Computed values

r2SCAN meta-GGA predicts that an In atom (neighbours O at 2.07, 2.13, 2.26 and 2.29 Å; nearest metal Zn at 2.93 Å; 1.61 Å from the defect) with the most spin in its sphere at an O vacancy (charge +1; the missing O was bonded to 3 In and 1 Ga; nearest metals In at 1.6 Å, Ga at 2.0 Å, In at 2.5 Å, In at 2.7 Å and Zn at 3.3 Å) in amorphous InGaZnO_x (In/Ga/Zn molar ratio 3/2/1) (remark: not checked against measurements; a learned potential made the glass; it may ionize in a larger cell; this method's Ga and In couplings were 30 to 70% too small in two measured radicals; the isotropic part lacks core polarization; this form is never the stable one in HSE06) has a ¹¹⁵In isotropic hyperfine coupling constant of 2773 MHz, a smallest-magnitude principal value of the ¹¹⁵In hyperfine tensor of 2750 MHz, a second-strongest principal hyperfine coupling to the indium-115 nucleus of 2752 MHz and a principal value of A(¹¹⁵In) with the largest magnitude of 2816 MHz.
LAK on r2SCAN geometries predicts that an In atom (neighbours O at 2.12, 2.13, 2.14, 2.17 and 2.20 Å; nearest metal Zn at 3.12 Å; 5.33 Å from the defect) at an O vacancy (charge +1; the missing O was bonded to 1 Ga and 2 Zn; nearest metals Ga at 1.9 Å, Zn at 2.3 Å, Zn at 2.3 Å, Zn at 3.1 Å and In at 3.7 Å) in amorphous InGaZnO4 of low density (5.24 g/cm³) (remark: not checked against measurements; a learned potential made the glass; the isotropic part lacks core polarization; this form is never the stable one in HSE06) has a ¹¹⁵In isotropic hyperfine coupling constant of 129 MHz, a smallest-magnitude principal value of the ¹¹⁵In hyperfine tensor of 127 MHz, a second-strongest principal hyperfine coupling to the indium-115 nucleus of 127 MHz and a principal value of A(¹¹⁵In) with the largest magnitude of 133 MHz.
HSE06 on r2SCAN geometries gives an In atom (neighbours O at 2.06, 2.13, 2.14, 2.16 and 2.31 Å; nearest metal Zn at 3.05 Å; 4.32 Å from the defect) at an O vacancy (charge +1; the missing O was bonded to 2 In and 2 Zn; nearest metals Zn at 1.7 Å, In at 2.1 Å, Zn at 2.3 Å, In at 2.4 Å and In at 3.8 Å) in amorphous InGaZnO_x (In/Ga/Zn molar ratio 3/1/1) (remark: not checked against measurements; a learned potential made the glass; it may ionize in a larger cell; this method's Ga and In couplings were 30 to 70% too small in two measured radicals; the isotropic part lacks core polarization; this form is never the stable one in HSE06) a ¹¹⁵In isotropic hyperfine coupling constant of 91.0 MHz, a smallest-magnitude principal value of the ¹¹⁵In hyperfine tensor of 88.0 MHz, a second-strongest principal hyperfine coupling to the indium-115 nucleus of 89.0 MHz and a principal value of A(¹¹⁵In) with the largest magnitude of 96.0 MHz.
LAK on r2SCAN geometries gives an In atom (neighbours O at 2.01, 2.03, 2.05, 2.27 and 2.31 Å; nearest metal Ga at 3.00 Å; 5.1 Å from the defect) at an O vacancy (charge +1; the missing O was bonded to 3 Ga; nearest metals Ga at 1.8 Å, Ga at 2.0 Å, Ga at 2.2 Å, In at 3.3 Å and Ga at 3.4 Å) in amorphous In-Ga-O with In:Ga = 1:2 (remark: not checked against measurements; a learned potential made the glass; the isotropic part lacks core polarization; this form is never the stable one in HSE06) a ¹¹⁵In isotropic hyperfine coupling constant of 40.9 MHz, a smallest-magnitude principal value of the ¹¹⁵In hyperfine tensor of 38.4 MHz, a second-strongest principal hyperfine coupling to the indium-115 nucleus of 38.7 MHz and a principal value of A(¹¹⁵In) with the largest magnitude of 45.7 MHz.
HSE06 on r2SCAN geometries gives an In atom (neighbours O at 2.11, 2.12, 2.14, 2.26, 2.32 and 2.38 Å; H at 2.20 Å; nearest metal In at 3.24 Å; 2.2 Å from the defect) at interstitial H (charge 0; as H on metal; nearest metals In at 2.2 Å, In at 2.6 Å, Ga at 2.6 Å, In at 2.7 Å and In at 3.0 Å) in amorphous InGaZnO_x (In/Ga/Zn molar ratio 4/1/1) (remark: a learned potential made the glass; the structure isn't a minimum in HSE06; this method's Ga and In couplings were 30 to 70% too small in two measured radicals; the isotropic part lacks core polarization; this form is never the stable one in HSE06) a ¹¹⁵In isotropic hyperfine coupling constant of -367 MHz, a smallest-magnitude principal value of the ¹¹⁵In hyperfine tensor of -347 MHz, a second-strongest principal hyperfine coupling to the indium-115 nucleus of -375 MHz and a principal value of A(¹¹⁵In) with the largest magnitude of -380 MHz.
r2SCAN meta-GGA predicts that an In atom (neighbours O at 2.09, 2.13, 2.14, 2.16 and 2.22 Å; nearest metal Zn at 2.96 Å; 4.01 Å from the defect) at interstitial H (charge 0; as H on metal; nearest metals Zn at 1.7 Å, Zn at 2.0 Å, Zn at 2.2 Å, Zn at 2.7 Å and Zn at 2.8 Å) in amorphous In-Zn oxide (In:Zn = 1:3) (remark: a learned potential made the glass; the structure isn't a minimum in HSE06; this method's Ga and In couplings were 30 to 70% too small in two measured radicals; the isotropic part lacks core polarization; this form is never the stable one in HSE06) has a ¹¹⁵In isotropic hyperfine coupling constant of -42.1 MHz, a smallest-magnitude principal value of the ¹¹⁵In hyperfine tensor of -38.5 MHz, a second-strongest principal hyperfine coupling to the indium-115 nucleus of -43.8 MHz and a principal value of A(¹¹⁵In) with the largest magnitude of -44.1 MHz.
LAK on r2SCAN geometries gives an In atom (neighbours O at 2.09, 2.12, 2.18, 2.23 and 2.28 Å; nearest metal Ga at 3.13 Å; 6.49 Å from the defect) at an O vacancy holding one H (charge 0; as H on metal; the missing O was bonded to 3 Ga; nearest metals Ga at 1.7 Å, Ga at 1.8 Å, Ga at 2.2 Å, Ga at 3.4 Å and Ga at 3.5 Å) in amorphous In-Ga-O with In:Ga = 1:5 (remark: not checked against measurements; a learned potential made the glass; it may ionize in a larger cell; the isotropic part lacks core polarization; this form is never the stable one in HSE06) a ¹¹⁵In isotropic hyperfine coupling constant of 171 MHz, a smallest-magnitude principal value of the ¹¹⁵In hyperfine tensor of 170 MHz, a second-strongest principal hyperfine coupling to the indium-115 nucleus of 170 MHz and a principal value of A(¹¹⁵In) with the largest magnitude of 173 MHz.
r2SCAN meta-GGA predicts that an In atom (neighbours O at 2.11, 2.15, 2.16 and 2.22 Å; nearest metal In at 3.02 Å; 3.68 Å from the defect) with the most spin in its sphere at an O vacancy holding one H (charge 0; as H on metal; the missing O was bonded to 3 In and 1 Zn; nearest metals In at 2.0 Å, In at 2.1 Å, Zn at 2.4 Å, Zn at 3.2 Å and Zn at 3.2 Å) in amorphous In-Ga-Zn oxide (In:Ga:Zn = 2:1:3) (remark: not checked against measurements; a learned potential made the glass; it may ionize in a larger cell; this method's Ga and In couplings were 30 to 70% too small in two measured radicals; the isotropic part lacks core polarization; this form is never the stable one in HSE06) has a ¹¹⁵In isotropic hyperfine coupling constant of 2885 MHz, a smallest-magnitude principal value of the ¹¹⁵In hyperfine tensor of 2834 MHz, a second-strongest principal hyperfine coupling to the indium-115 nucleus of 2836 MHz and a principal value of A(¹¹⁵In) with the largest magnitude of 2984 MHz.
r2SCAN meta-GGA gives an In atom (neighbours O at 2.12, 2.15, 2.17, 2.22, 2.39 and 2.54 Å; nearest metal Zn at 2.87 Å; 4.62 Å from the defect) at an O vacancy (charge +1; the missing O was bonded to 1 In and 2 Zn; nearest metals Zn at 2.0 Å, Zn at 2.3 Å, In at 2.3 Å, Ga at 3.3 Å and Ga at 3.5 Å) in amorphous In-Ga-Zn oxide (In:Ga:Zn = 1:1:2) (remark: not checked against measurements; a learned potential made the glass; it may ionize in a larger cell; this method's Ga and In couplings were 30 to 70% too small in two measured radicals; the isotropic part lacks core polarization; this form is never the stable one in HSE06) a ¹¹⁵In isotropic hyperfine coupling constant of 223 MHz, a smallest-magnitude principal value of the ¹¹⁵In hyperfine tensor of 221 MHz, a second-strongest principal hyperfine coupling to the indium-115 nucleus of 222 MHz and a principal value of A(¹¹⁵In) with the largest magnitude of 226 MHz.
HSE06 on r2SCAN geometries gives an In atom (neighbours O at 2.04, 2.10, 2.15, 2.16 and 2.20 Å; nearest metal Ga at 3.01 Å; 3.77 Å from the defect) at an O vacancy (charge +1; the missing O was bonded to 1 Ga and 3 Zn; nearest metals Zn at 1.8 Å, Zn at 1.8 Å, Zn at 2.1 Å, Ga at 2.7 Å and In at 3.5 Å) in amorphous InGaZnO_x (In/Ga/Zn molar ratio 1/2/1) (remark: not checked against measurements; a learned potential made the glass; it may ionize in a larger cell; this method's Ga and In couplings were 30 to 70% too small in two measured radicals; the isotropic part lacks core polarization; this form is never the stable one in HSE06) a ¹¹⁵In isotropic hyperfine coupling constant of 95.0 MHz, a smallest-magnitude principal value of the ¹¹⁵In hyperfine tensor of 95.0 MHz, a second-strongest principal hyperfine coupling to the indium-115 nucleus of 95.0 MHz and a principal value of A(¹¹⁵In) with the largest magnitude of 96.0 MHz.
HSE06 on r2SCAN geometries predicts that an In atom (neighbours O at 2.16, 2.22, 2.22, 2.25, 2.26 and 2.28 Å; nearest metal Zn at 2.89 Å; 4.84 Å from the defect) at an O vacancy (charge +1; the missing O was bonded to 1 In and 2 Zn; nearest metals Zn at 1.7 Å, Zn at 2.0 Å, In at 2.4 Å, In at 3.4 Å and Zn at 3.6 Å) in amorphous In-Zn oxide (In:Zn = 1:1) (remark: not checked against measurements; a learned potential made the glass; the structure isn't a minimum in HSE06; it may ionize in a larger cell; this method's Ga and In couplings were 30 to 70% too small in two measured radicals; the isotropic part lacks core polarization; this form is never the stable one in HSE06) has a ¹¹⁵In isotropic hyperfine coupling constant of 112 MHz, a smallest-magnitude principal value of the ¹¹⁵In hyperfine tensor of 111 MHz, a second-strongest principal hyperfine coupling to the indium-115 nucleus of 111 MHz and a principal value of A(¹¹⁵In) with the largest magnitude of 114 MHz.
r2SCAN meta-GGA gives an In atom (neighbours O at 2.09, 2.12, 2.20, 2.21 and 2.25 Å; nearest metal In at 3.09 Å; 2.49 Å from the defect) at an O vacancy holding two H (charge +1; as two H on metals; the missing O was bonded to 3 In and 1 Zn; nearest metals In at 2.0 Å, Zn at 2.1 Å, In at 2.3 Å, In at 2.5 Å and Zn at 3.6 Å) in amorphous InGaZnO_x (In/Ga/Zn molar ratio 2/1/2) (remark: a learned potential made the glass; the structure isn't a minimum in HSE06; this method's Ga and In couplings were 30 to 70% too small in two measured radicals; the isotropic part lacks core polarization; this form is never the stable one in HSE06) a ¹¹⁵In isotropic hyperfine coupling constant of -50.2 MHz, a smallest-magnitude principal value of the ¹¹⁵In hyperfine tensor of -45.2 MHz, a second-strongest principal hyperfine coupling to the indium-115 nucleus of -51.8 MHz and a principal value of A(¹¹⁵In) with the largest magnitude of -53.6 MHz.